First-principles data

amorphous In-Ga-Zn oxide (In:Ga:Zn = 2:1:1), O atom (neighbours In at 2.15 Å (which has 5 O), In at 2.18 Å (5 O), In at 2.21 Å (6 O), In at 2.22 Å (5 O); 2.6 Å from the defect) at an O vacancy (charge +1; the missing O was bonded to 3 In and 1 Zn; nearest metals In at 2.0 Å, Zn at 2.1 Å, In at 2.3 Å, In at 2.3 Å and In at 3.7 Å) | LAK on r2SCAN geometries (remark: a learned potential made the glass; it may ionize in a larger cell; this form is never the stable one in HSE06) | local s spin magnetization inside the PAW sphere 0.008 electrons | spin-up minus spin-down p occupancy of the atom's PAW sphere 0.031 electrons
amorphous In-Ga-Zn oxide (In:Ga:Zn = 3:2:1), Ga atom (bonded to 5 O; to 6 O without the defect; 2.06 Å from the defect) at an O vacancy (charge 0; the missing O was bonded to 3 In and 1 Ga; nearest metals In at 1.4 Å, Ga at 2.1 Å, In at 2.3 Å, In at 2.6 Å and Zn at 3.3 Å) | r²SCAN (remark: not checked against measurements; a learned potential made the glass; it may ionize in a larger cell; with the core hole its sign may differ) | initial-state Ga 1s core-level binding energy shift relative to the Ga average in the defect-free film 0.12 eV | initial-state chemical shift of the Ga 1s XPS binding energy from the same atom's defect-free value 0.39 eV
OH⁻ attack on the phosphosilicate glass (PSG) model cluster PO(OH)₂-OPO(OH)₂ in water with rupture of the P–O bond, 1 M etchant, +3 explicit H2O, dissociative route | PBE0-D3(BJ)/SMD//B3LYP-D4 (remark: this method missed its lab check; no saddle was found, so a constrained structure stands in for it; in ωB97M-V/SMD it lies below a neighboring minimum, so is no barrier from that side) | Gibbs energy of the first transition state relative to the separated reactants (P-O breaks and 3 H transfers, 25 °C) -13.3 kJ/mol | G(TS2) − ΣG(isolated reactants) for the P–O bond-forming step at 25 °C -10.0 kJ/mol
Ru (ruthenium) (space group Fm3̄m), C in an interstitial site at the intrinsic (111) stacking fault, ΔE = E(site) − E(most stable bulk site) | r2SCAN (VASP) (remark: not checked against measurements) | segregation energy at a site with 6 ruthenium neighbours, 0.0 Å from the fault centre 1.996 eV | segregation energy at a site with 6 ruthenium neighbours, 2.3 Å from the fault centre 1.021 eV | segregation energy at a site with 6 ruthenium neighbours, 4.3 Å from the fault centre 0.105 eV
bulk crystalline LaF₃ (space group P-3c1), etch reaction LaF3(s) + 2 HBr(g) → LaFBr2(g) + 2 HF(g) | RPBE//r2SCAN+rVV10 (remark: only r2SCAN+rVV10 has a lab check's verdict) | energy change of the overall reaction per etched atom 2.44 eV
SiI₂ + Cl⁺ + 2e⁻ channel in the electron ionization of gas-phase SiClI₂ | r2SCAN-D4//ωB97X-D3(BJ) (remark: not checked against measurements) | reaction threshold energy from thermochemistry at 0 K 16.22 eV
the reaction SiHF* → SiH* + F* on Si/Ti-terminated C54-TiSi2(131) (axes a < b < c) | rev-vdW-DF2 (remark: not checked against measurements) | surface reaction energy ΔE, each adsorbate in its own cell -0.67 eV
free-standing monolayer MoSSe (Janus 2H) | r2SCAN+rVV10 (remark: such values missed their lab check) | valence band maximum vs. vacuum -5.88 eV